Relaxed structures from a DFT study of Co substituting for W at the (112)[1-10] symmetric tilt grain boundary in C11b WSi2

They can include metastable forms and reference structures, such as a clean host or a free molecule. Learned potentials proposed many of the starting structures, and made any amorphous part.

A periodic cell (CoSi112W55), relaxed in r2SCAN with the first 20 atoms held:
168
Lattice="9.0838 0 0 4.5419 9.0292 0 0 0 28.2656" pbc="T T T"
W 1.135 0.499 0
W 5.677 0.499 0
W 5.677 5.014 0
W 10.219 5.014 0
Si 3.406 3.992 1.119
Si 7.948 3.992 1.119
Si 7.948 8.506 1.119
Si 12.49 8.506 1.119
Si 5.677 2.716 1.341
Si 10.219 2.716 1.341
Si 5.677 7.231 1.341
Si 10.219 7.231 1.341
Si 5.677 2.716 26.925
Si 10.219 2.716 26.925
Si 5.677 7.231 26.925
Si 10.219 7.231 26.925
Si 3.406 3.992 27.147
Si 7.948 3.992 27.147
Si 7.948 8.506 27.147
Si 12.49 8.506 27.147
W 3.406 1.676 2.214
W 7.948 1.676 2.214
W 3.406 6.19 2.215
W 7.948 6.19 2.214
Si 1.135 0.538 2.763
Si 5.677 0.538 2.765
Si 5.677 5.053 2.764
Si 10.219 5.054 2.764
Si 3.406 3.94 3.559
Si 7.947 3.94 3.559
Si 7.948 8.453 3.559
Si 12.49 8.453 3.559
W 5.677 2.803 4.102
W 10.219 2.803 4.102
W 5.677 7.318 4.101
W 10.219 7.318 4.102
Si 3.406 1.682 4.76
Si 7.947 1.682 4.76
Si 3.405 6.197 4.763
Si 7.949 6.197 4.763
Si 1.135 0.538 5.423
Si 5.677 0.542 5.428
Si 5.677 5.055 5.427
Si 10.218 5.055 5.426
W 3.405 3.943 6.109
W 7.948 3.943 6.109
W 7.95 8.455 6.11
W 12.486 8.455 6.11
Si 5.676 2.823 6.725
Si 10.218 2.821 6.718
Si 5.676 7.334 6.722
Si 10.218 7.337 6.726
Si 3.407 1.682 7.413
Si 7.946 1.681 7.413
Si 3.408 6.195 7.42
Si 7.945 6.195 7.42
W 1.134 0.559 8.024
W 5.676 0.561 8.038
W 5.676 5.08 8.036
W 10.218 5.071 8.048
Si 3.408 3.959 8.719
Si 7.944 3.959 8.719
Si 7.948 8.474 8.717
Si 12.488 8.474 8.717
Si 10.218 2.8 9.339
Si 5.676 2.828 9.384
Si 5.676 7.337 9.39
Si 10.218 7.342 9.391
W 3.4 1.706 10.029
W 7.953 1.707 10.03
W 3.396 6.201 10.049
W 7.957 6.201 10.049
Si 1.134 0.582 10.559
Si 5.676 0.568 10.589
Si 5.676 5.084 10.593
Si 10.218 5.077 10.575
Si 3.356 3.945 11.408
Si 7.995 3.945 11.408
Si 7.95 8.491 11.384
Si 12.486 8.491 11.384
Co 10.219 2.724 11.671
W 5.676 2.842 11.929
W 10.218 7.321 11.928
W 5.676 7.395 11.934
Si 3.391 1.837 12.783
Si 7.961 1.837 12.783
Si 3.395 6.309 12.813
Si 7.957 6.309 12.813
Si 10.217 4.75 12.941
Si 5.676 0.514 13.007
Si 1.135 0.618 12.972
Si 5.676 5.058 13.013
W 7.935 8.558 14.119
W 12.501 8.559 14.119
W 3.513 4.06 14.159
W 7.838 4.06 14.16
Si 1.135 0.547 15.228
Si 5.676 0.543 15.247
Si 10.219 5.046 15.189
Si 5.676 5.042 15.27
Si 3.41 1.823 15.468
Si 7.943 1.823 15.469
Si 3.404 6.332 15.46
Si 7.949 6.332 15.46
W 10.218 2.85 16.338
W 5.676 7.377 16.337
W 10.218 7.362 16.319
W 5.676 2.836 16.362
Si 3.41 3.989 16.892
Si 7.942 3.989 16.892
Si 7.946 8.501 16.888
Si 12.49 8.501 16.888
Si 1.134 0.585 17.675
Si 5.676 0.583 17.682
Si 5.676 5.101 17.689
Si 10.218 5.097 17.666
W 3.405 1.717 18.231
W 7.947 1.717 18.231
W 3.404 6.236 18.228
W 7.949 6.236 18.228
Si 5.676 2.838 18.898
Si 10.218 2.838 18.882
Si 5.676 7.357 18.885
Si 10.218 7.352 18.877
Si 7.947 8.493 19.548
Si 12.489 8.493 19.548
Si 3.404 3.979 19.55
Si 7.948 3.979 19.55
W 1.134 0.576 20.235
W 5.676 0.576 20.234
W 5.676 5.092 20.236
W 10.218 5.091 20.229
Si 3.404 1.696 20.847
Si 7.948 1.696 20.847
Si 3.405 6.213 20.845
Si 7.948 6.213 20.845
Si 5.676 2.834 21.544
Si 10.218 2.835 21.54
Si 5.676 7.349 21.542
Si 10.218 7.348 21.54
W 3.405 3.954 22.157
W 7.947 3.954 22.157
W 7.948 8.469 22.157
W 12.489 8.469 22.157
Si 1.135 0.553 22.837
Si 5.677 0.552 22.838
Si 5.677 5.068 22.839
Si 10.219 5.067 22.836
Si 3.406 1.691 23.503
Si 7.948 1.691 23.503
Si 3.406 6.206 23.503
Si 7.948 6.206 23.503
W 5.677 2.811 24.165
W 10.219 2.812 24.164
W 5.677 7.326 24.164
W 10.219 7.326 24.164
Si 3.406 3.947 24.707
Si 7.948 3.947 24.707
Si 7.948 8.461 24.707
Si 12.489 8.461 24.707
Si 1.135 0.544 25.498
Si 5.677 0.543 25.499
Si 5.677 5.058 25.499
Si 10.219 5.058 25.498
W 3.406 1.679 26.053
W 7.948 1.679 26.053
W 3.406 6.194 26.053
W 7.948 6.194 26.053

A periodic cell (CoSi112W55, net moment 1.5 μB), relaxed in r2SCAN with the first 20 atoms held:
168
Lattice="9.0838 0 0 4.5419 9.0292 0 0 0 28.2656" pbc="T T T"
W 1.135 0.499 0
W 5.677 0.499 0
W 5.677 5.014 0
W 10.219 5.014 0
Si 3.406 3.992 1.119
Si 7.948 3.992 1.119
Si 7.948 8.506 1.119
Si 12.49 8.506 1.119
Si 5.677 2.716 1.341
Si 10.219 2.716 1.341
Si 5.677 7.231 1.341
Si 10.219 7.231 1.341
Si 5.677 2.716 26.925
Si 10.219 2.716 26.925
Si 5.677 7.231 26.925
Si 10.219 7.231 26.925
Si 3.406 3.992 27.147
Si 7.948 3.992 27.147
Si 7.948 8.506 27.147
Si 12.49 8.506 27.147
W 3.406 1.676 2.209
W 7.948 1.676 2.209
W 3.406 6.191 2.21
W 7.948 6.191 2.209
Si 1.135 0.538 2.761
Si 5.677 0.538 2.761
Si 5.677 5.052 2.761
Si 10.219 5.052 2.761
Si 3.406 3.94 3.555
Si 7.947 3.94 3.555
Si 7.948 8.455 3.554
Si 12.489 8.455 3.555
W 5.677 2.803 4.093
W 10.218 2.803 4.093
W 5.677 7.318 4.094
W 10.219 7.318 4.094
Si 3.406 1.681 4.755
Si 7.947 1.681 4.756
Si 3.406 6.196 4.757
Si 7.947 6.196 4.756
Si 1.135 0.541 5.419
Si 5.676 0.54 5.419
Si 5.677 5.056 5.418
Si 10.218 5.056 5.418
W 3.405 3.941 6.098
W 7.947 3.941 6.099
W 7.947 8.456 6.099
W 12.489 8.455 6.103
Si 5.676 2.818 6.711
Si 10.218 2.818 6.711
Si 5.676 7.333 6.715
Si 10.218 7.333 6.715
Si 3.405 1.679 7.408
Si 7.947 1.681 7.41
Si 3.405 6.192 7.408
Si 7.947 6.197 7.408
W 1.13 0.555 8.019
W 5.68 0.555 8.019
W 5.673 5.075 8.015
W 10.22 5.075 8.015
Si 3.405 3.957 8.709
Si 7.947 3.964 8.707
Si 7.947 8.473 8.709
Si 12.489 8.472 8.714
Si 5.674 2.816 9.352
Si 10.219 2.816 9.351
Si 5.676 7.33 9.371
Si 10.217 7.33 9.372
W 3.405 1.689 10.008
W 7.947 1.692 10.021
W 7.947 6.223 10.017
W 3.405 6.196 10.052
Si 1.136 0.551 10.577
Si 5.674 0.552 10.577
Si 5.692 5.071 10.575
Si 10.202 5.071 10.575
Si 3.404 3.935 11.348
Si 7.947 3.98 11.367
Si 7.947 8.485 11.385
Si 12.489 8.469 11.386
W 5.703 2.807 11.868
W 10.19 2.806 11.866
W 5.676 7.328 11.919
W 10.218 7.328 11.918
Si 7.947 1.773 12.783
Si 3.404 1.897 12.833
Si 3.405 6.293 12.815
Si 7.947 6.291 12.799
Si 1.161 0.527 13.007
Si 5.649 0.527 13.007
Si 5.662 4.993 13.023
Si 10.23 4.993 13.022
W 7.947 3.981 14.122
W 7.947 8.533 14.139
W 12.489 8.508 14.141
Co 3.412 4.153 14.485
Si 1.149 0.536 15.248
Si 5.663 0.536 15.248
Si 5.65 5.031 15.249
Si 10.249 5.031 15.248
Si 7.948 1.79 15.481
Si 3.406 1.867 15.471
Si 3.407 6.315 15.511
Si 7.949 6.3 15.469
W 5.697 2.832 16.38
W 10.199 2.832 16.38
W 5.678 7.348 16.351
W 10.218 7.348 16.35
Si 3.406 3.984 16.913
Si 7.948 3.987 16.895
Si 7.948 8.498 16.884
Si 12.49 8.491 16.897
Si 1.135 0.574 17.687
Si 5.677 0.574 17.687
Si 5.685 5.089 17.692
Si 10.212 5.089 17.692
W 3.406 1.714 18.24
W 7.948 1.706 18.247
W 3.406 6.225 18.245
W 7.948 6.234 18.241
Si 5.679 2.833 18.905
Si 10.217 2.833 18.905
Si 5.677 7.348 18.897
Si 10.219 7.348 18.897
Si 3.406 3.972 19.561
Si 7.948 3.976 19.557
Si 7.948 8.49 19.554
Si 12.49 8.489 19.559
W 1.136 0.572 20.246
W 5.676 0.572 20.246
W 5.677 5.088 20.248
W 10.219 5.088 20.248
Si 3.406 1.692 20.857
Si 7.948 1.694 20.856
Si 3.406 6.208 20.861
Si 7.948 6.209 20.857
Si 5.677 2.83 21.552
Si 10.219 2.83 21.552
Si 5.678 7.345 21.551
Si 10.218 7.345 21.551
W 3.406 3.951 22.167
W 7.948 3.952 22.166
W 7.948 8.466 22.165
W 12.49 8.467 22.165
Si 1.135 0.55 22.846
Si 5.677 0.55 22.846
Si 5.677 5.065 22.847
Si 10.219 5.065 22.847
Si 3.406 1.689 23.51
Si 7.948 1.69 23.51
Si 3.406 6.204 23.51
Si 7.948 6.204 23.509
W 5.677 2.81 24.172
W 10.219 2.81 24.172
W 5.677 7.324 24.171
W 10.219 7.325 24.171
Si 3.406 3.946 24.712
Si 7.948 3.946 24.711
Si 7.948 8.46 24.711
Si 12.49 8.46 24.711
Si 1.135 0.542 25.504
Si 5.677 0.542 25.503
Si 5.677 5.057 25.504
Si 10.219 5.057 25.504
W 3.406 1.679 26.057
W 7.948 1.679 26.057
W 3.406 6.194 26.057
W 7.948 6.194 26.057

A slab (CoSi112W55), relaxed in r2SCAN with the first 20 atoms held:
168
Lattice="9.0838 0 0 4.5419 9.0292 0 0 0 40.47" pbc="T T F"
Si 5.676 2.762 17.906
Si 10.218 2.762 17.906
Si 5.676 7.276 17.906
Si 10.218 7.276 17.906
Si 3.405 4.038 18.129
Si 7.947 4.038 18.129
Si 7.947 8.552 18.129
Si 12.489 8.552 18.129
W 1.134 0.542 19.252
W 5.676 0.542 19.252
W 5.676 5.057 19.252
W 10.218 5.057 19.252
Si 3.405 4.036 20.371
Si 7.947 4.036 20.371
Si 7.947 8.551 20.371
Si 12.489 8.551 20.371
Si 5.676 2.761 20.596
Si 10.218 2.761 20.596
Si 5.676 7.275 20.596
Si 10.218 7.275 20.596
Si 3.404 6.699 6.522
Si 7.948 6.701 6.52
Si 3.236 2.07 6.625
Si 8.114 2.068 6.626
W 5.676 2.838 7.367
W 5.676 7.33 7.37
W 10.217 7.364 7.375
Co 10.217 2.82 7.703
Si 7.938 8.574 7.92
Si 12.497 8.574 7.919
Si 3.368 3.975 7.975
Si 7.984 3.975 7.975
Si 10.218 5.104 8.447
Si 1.134 0.635 8.489
Si 5.676 0.624 8.501
Si 5.676 5.112 8.488
W 3.394 6.242 9.248
W 7.957 6.242 9.248
W 3.386 1.74 9.282
W 7.966 1.74 9.282
Si 5.676 2.854 9.876
Si 10.218 2.858 9.945
Si 5.676 7.37 9.871
Si 10.218 7.373 9.874
Si 3.407 4.001 10.532
Si 7.945 4.001 10.532
Si 7.945 8.509 10.519
Si 12.491 8.509 10.518
W 1.134 0.593 11.225
W 5.676 0.605 11.208
W 5.676 5.119 11.206
W 10.218 5.12 11.201
Si 3.402 1.724 11.847
Si 7.95 1.724 11.847
Si 3.407 6.244 11.833
Si 7.945 6.244 11.833
Si 5.676 2.862 12.525
Si 10.218 2.861 12.538
Si 5.676 7.375 12.526
Si 10.218 7.381 12.521
W 3.405 3.991 13.153
W 7.947 3.991 13.153
W 7.951 8.5 13.153
W 12.485 8.5 13.153
Si 1.134 0.588 13.813
Si 5.676 0.592 13.811
Si 5.676 5.106 13.813
Si 10.218 5.108 13.813
Si 3.406 1.726 14.493
Si 7.946 1.726 14.493
Si 3.405 6.243 14.488
Si 7.947 6.243 14.488
W 5.676 2.852 15.151
W 10.218 2.852 15.153
W 5.676 7.366 15.152
W 10.218 7.366 15.152
Si 3.405 3.989 15.692
Si 7.947 3.989 15.692
Si 7.947 8.502 15.691
Si 12.489 8.502 15.691
Si 1.134 0.585 16.481
Si 5.676 0.585 16.48
Si 5.676 5.1 16.48
Si 10.218 5.101 16.48
W 3.405 1.722 17.041
W 7.947 1.722 17.041
W 3.406 6.238 17.039
W 7.947 6.238 17.039
W 3.405 1.721 21.464
W 7.947 1.721 21.464
W 3.405 6.235 21.464
W 7.947 6.235 21.464
Si 1.134 0.585 22.018
Si 5.676 0.585 22.018
Si 5.676 5.1 22.018
Si 10.218 5.1 22.018
Si 3.405 3.987 22.809
Si 7.947 3.987 22.809
Si 7.947 8.502 22.809
Si 12.489 8.502 22.809
W 5.676 2.852 23.352
W 10.218 2.852 23.352
W 5.676 7.366 23.352
W 10.218 7.366 23.352
Si 3.405 1.73 24.01
Si 7.947 1.73 24.01
Si 3.405 6.245 24.01
Si 7.947 6.245 24.01
Si 1.134 0.592 24.683
Si 5.676 0.592 24.683
Si 5.676 5.107 24.683
Si 10.217 5.107 24.683
W 3.405 3.993 25.355
W 7.947 3.993 25.355
W 7.947 8.507 25.355
W 12.488 8.507 25.355
Si 5.676 2.869 25.975
Si 10.217 2.869 25.975
Si 5.676 7.384 25.975
Si 10.217 7.384 25.975
Si 3.405 1.732 26.66
Si 7.946 1.732 26.66
Si 3.405 6.246 26.66
Si 7.946 6.246 26.66
W 1.134 0.613 27.294
W 5.676 0.613 27.294
W 5.676 5.128 27.294
W 10.218 5.128 27.294
Si 3.405 4.001 27.957
Si 7.947 4.001 27.957
Si 7.947 8.516 27.957
Si 12.489 8.516 27.957
Si 5.676 2.864 28.621
Si 10.218 2.864 28.621
Si 5.676 7.378 28.621
Si 10.217 7.378 28.621
W 3.405 1.742 29.259
W 7.947 1.742 29.259
W 3.405 6.257 29.259
W 7.947 6.257 29.259
Si 1.134 0.618 29.922
Si 5.676 0.618 29.922
Si 5.676 5.133 29.922
Si 10.218 5.133 29.922
Si 3.405 3.991 30.586
Si 7.947 3.991 30.586
Si 7.947 8.506 30.586
Si 12.489 8.506 30.586
W 5.676 2.877 31.201
W 10.218 2.877 31.201
W 5.676 7.392 31.201
W 10.218 7.392 31.201
Si 3.405 1.74 31.984
Si 7.947 1.74 31.984
Si 3.405 6.255 31.984
Si 7.947 6.255 31.984
Si 1.134 0.633 32.476
Si 5.676 0.633 32.476
Si 5.676 5.148 32.476
Si 10.218 5.148 32.476
W 3.405 3.952 33.094
W 7.946 3.952 33.094
W 7.946 8.467 33.094
W 12.488 8.467 33.094
Si 5.675 3.355 33.966
Si 10.217 3.355 33.966
Si 5.675 7.87 33.966
Si 10.217 7.87 33.966
